DFT results

InGaZnO4 (amorphous, low density, 5.53 g/cm³), O atom (bonded to 1 In and 2 Zn; 3.11 Å from the defect) at interstitial H (charge -1; as H on metal; nearest metals In at 1.8 Å, In at 2.1 Å, Zn at 2.9 Å, In at 3.4 Å and In at 3.5 Å) / HSE06 on r2SCAN geometries (remark: such values missed their lab check; a learned potential made the glass; usually not the lowest form at this charge) / ¹⁷O quadrupole coupling constant (C_Q): 4.77 MHz